First-principles data

## Co₂FeAl in Fm3̄m, (001) in-plane biaxial strain of -3%, no out-of-plane cell relaxation
r2SCAN+rVV10 results
magnetic moment: 1.25 μB/atom
measured: unstrained Co2FeAl (L2_1, Fm-3m): saturation moment per atom 1.32 μB (4 K)

## MnInNO in Pmc21, on the lattice of MgInNO
DFT (PBEsol) results
magnetic moment: 1.21 μB/atom

## NiSn in P63/mmc, on the lattice of PtSn
r2SCAN meta-GGA results
magnetic moment: 0.00 μB/atom

## iron dinitride in Pnnm
r2SCAN meta-GGA results
remark: doubtful: it relaxed to a cell whose proportions differ from the given one's by over 8%
magnetic moment: 0.63 μB/atom

## Ba₃VSe₅ in I4/mcm
PBEsol+SOC results
magnetic moment: 0.11 μB/atom

## NdNi₄Cd in F4̄3m
DFT (PBEsol) results
magnetic moment: 0.38 μB/atom

## Cu₂SnSiO₆ in Pmm2
r2SCAN meta-GGA results
remark: not the ground state; doubtful: it relaxed to a cell whose proportions differ from the given one's by over 8%
magnetic moment: 0.20 μB/atom

## Ti₂FeIr₂PdAl₂ in P4̄m2
r2SCAN meta-GGA results
magnetic moment: 0.10 μB/atom

## Tl₂VF₆ in Fm3̄m, +0.8% uniaxial strain parallel to [111]
optB88-vdW results
magnetic moment: 0.11 μB/atom

## Nd₂AuZnSi₂ in P6̄m2, at 4 gigapascals
optB88-vdW+U+SOC results
magnetic moment: 1.11 μB/atom

## Mn₂W in I4/mmm
DFT-LDA results
magnetic moment: 0.96 μB/atom

## SrLaFe₂O₆ in Fm3̄m
DFT-LDA results
magnetic moment: 0.63 μB/atom

## CrMn2Pt in P4/mmm
r2SCAN meta-GGA results
remark: doubtful: it relaxed to a cell whose proportions differ from the given one's by over 8%
magnetic moment: 3.06 μB/atom

## Ti3Mg2 in R-3m, -2.4% biaxial strain in the (0001) plane, other dimensions held
WC results
magnetic moment: 0.36 μB/atom

## Mg₅NiO₆ in C2/m
AM05 results
magnetic moment: 0.17 μB/atom

## MgMnPt2 in Pmmm, +1.5% uniaxial strain along [110]
OFR2 results
magnetic moment: 0.00 μB/atom